Q: What does DFT-PBEsol give for In2AlAs3 [C222]?
A: The calculated density is 5.085 g/cm³, the mean distance to the closest neighbouring atom is 2.525 Å, the unit-cell edge length a is 5.941 Å, the length of lattice vector b is 17.81 Å and the c lattice constant is 5.941 Å.

Task: estimate the DFT (LDA) result for Ir.
Answer: D(E) averaged from about 0.2 eV below to about 0.2 eV above E<sub>F</sub> 0.896 states/eV per atom and average electron speed at the Fermi level 8.074 10⁵ m/s

Task: estimate the DFT-PBEsol result for MgGeN<sub>2</sub> [P3m1] (-2% equibiaxial strain in (0001)).
Answer: strain energy 10.21 meV atom⁻¹ and ⟨σ<sub>∥</sub>⟩ (tension positive) -6.923 GPa

Task: estimate the DFT-r2SCAN result for ScAlNb<sub>2</sub>O<sub>8</sub> [C222] (+3.6% equibiaxial strain in (010)).
Answer: ⟨σ<sub>∥</sub>⟩ (tension positive) 11.14 GPa

Task: estimate the optB88-vdW result for MgZnW2O8 [P2].
Answer: conduction-band effective mass 1.68 m0

Task: estimate the PET-OMat-S (machine-learned potential) result for MgCoO<sub>2</sub> [R-3m].
Answer: polycrystalline shear modulus in the Voigt-Reuss-Hill approximation 102.3 GPa, Hill Young's modulus E<sub>H</sub> 248.3 GPa, C<sub>11</sub> 289.4 GPa, C<sub>12</sub> 78.02 GPa, C<sub>13</sub> 66.37 GPa and C<sub>33</sub> 300.8 GPa

Task: estimate the SevenNet-0 (machine-learned potential) result for TaSiC<sub>2</sub> [P6<sub>3</sub>mc] (remark: doubtful: it relaxed to a cell whose proportions differ from the given one's by over 8%).
Answer: mean atomic volume 12.0 Å3/atom

Task: estimate the DFT-PBEsol result for In<sub>2</sub>PAs [P-4m2] (+1.6% equibiaxial strain in (110)).
Answer: mean atomic volume 27.0 Å3/atom